BiSbTe3 (Cc, No. 9), 0.5 GPa by HSE06@PBE -> calculated band gap 0.42 eV
Y3Sc3FeSb2 (Amm2, No. 38), uniaxial strain ∥ [010]: -1% by r2SCAN meta-GGA -> calculated band gap 0.00 eV